With HSE06, we obtain for Na substituting for Cd (site 2 of 3) in ScCd3InO6 in R3m (1 in 12) (remark: doubtful: a missing or small moment may come from starting with too little spin, or none) a substitution energy of 1.64 eV.
Calculations on orthorhombic Ni$_2$KSb$_2$P$_2$ in #71 with PBEsol yield a wavenumber of the lowest-lying optical phonon at the Brillouin zone centre (negative if imaginary) of 60.58 cm⁻¹.
Calculations on orthorhombic MnBa$_2$Si$_3$ in #69 with r2SCAN+rVV10 yield a formation energy from the elements of -0.43 eV/atom.
With LDA, we obtain for Ca2Sr6NiPd in Amm2 a DOS near E$_F$ (about ±0.4 eV) of 0.600 states/eV per atom and an enthalpy of mixing ΔH$_{mix}$ from the I4mm end members CaSr$_3$Pd and CaSr$_3$Ni of 0.034 meV per atom.